Computed values

cubic titanium nitride (TiN) [Fm3̄m], in shear on (111) along [11-2], other stresses relaxed by r2SCAN meta-GGA (remark: past the first instability in r2SCAN) → length of the most stretched Ti–N bond at 17.5% shear strain 2.222 Å, length of the most stretched Ti–N bond at 21% shear strain 2.248 Å, length of the most stretched Ti–N bond at 24.5% shear strain 2.277 Å, length of the most stretched Ti–N bond at 28% shear strain 2.307 Å, length of the most stretched Ti–N bond at 31.5% shear strain 2.339 Å, length of the most stretched Ti–N bond at 35% shear strain 2.373 Å